Task: estimate the GGA-PBEsol result for PrNiGe (P63/mmc, hexagonal).
Answer: formation energy per atom -0.70 eV atom⁻¹

Task: estimate the PET-OMat-S (machine-learned potential) result for B5Al2Sb7 (I-4m2, tetragonal).
Answer: frequency of the lowest Γ-point optical mode (negative values denote imaginary frequencies) 40.50 cm^-1

Task: estimate the r²SCAN result for Ni8B3C (P422) (+2.4% biaxial strain in the (110) plane).
Answer: average DOS within approximately ±0.4 eV of the Fermi level 0.599 states/eV per atom, strain energy E_s 12.71 meV atom⁻¹ and mean in-plane stress σ_∥ (positive = tensile) 9.641 GPa

Q: What does GGA-PBEsol give for Nb4W2Mo3 (P-3m1, trigonal) ((0001) plane strained biaxially by -1%)?
A: The average volume per atom is 16.1 Å^3/atom.

Q: What does MS-B86bl give for YbMn2Ge2 (I4/mmm, tetragonal) (remark: not the ground state)?
A: The formation energy per atom is -0.46 eV atom⁻¹.

Q: What does PET-MAD-S 1.6 (machine-learned potential) give for Zr8W (I4/mmm) (-1% biaxial strain in the (001) plane)?
A: The average volume per atom is 22.2 Å^3/atom.

Q: What does r2SCAN+D3(BJ) give for VTiNbS6 (Cm, monoclinic) (uniaxial strain ∥ [010]: -2.25%)?
A: The maximum local spin moment is 1.216 μ_B.

Task: estimate the GGA-PBEsol result for RuFe2ZnC (P4/mmm, tetragonal) (uniaxial strain ∥ [001]: +1.2%).
Answer: magnetic moment per atom 0.77 Bohr magnetons per atom

Q: What does HSE give for Sr2HFBr2 (P-4m2, tetragonal) (same cell size and shape as Ba2HFBr2) (remark: doubtful)?
A: The hole effective mass m_h* harmonically averaged over directions is 1.271 mₑ.

Q: What does r2SCAN+D3(BJ) give for VHfTaTe6 (R3, rhombohedral)?
A: The computed energy gap is 0.00 eV.

Task: estimate the SevenNet-l3i5 (machine-learned potential) result for IrAg7 (Fm-3m, cubic) (same cell size and shape as IrPd7).
Answer: v_L (polycrystal) 4.535 km/s, shear sound speed (polycrystalline) 1.914 km/s and Θ_D (elastic) 259.7 K

Task: estimate the SevenNet-0 (machine-learned potential) result for Ni2N (dinickel nitride) (Pbcn, orthorhombic) (remark: doubtful: it relaxed to a cell whose proportions differ from the given one's by over 8%).
Answer: average volume per atom 9.4 Å^3/atom

Task: estimate the HISS result for BaMgO2 (P4/mmm, tetragonal).
Answer: compression modulus 101 GPa

Task: estimate the HSE result for CdZnGeSe4 (I-4, tetragonal) (remark: doubtful).
Answer: hole effective mass m_h* harmonically averaged over directions 0.377 mₑ

Q: What does rev-vdW-DF2 give for O (oxygen) (C2/m, monoclinic) (pressure: 3 GPa)?
A: The average volume per atom is 10.3 Å^3/atom.

Q: What does r²SCAN give for Mg7Se6Te (R3m, rhombohedral)?
A: The average volume per atom is 27.2 Å^3/atom.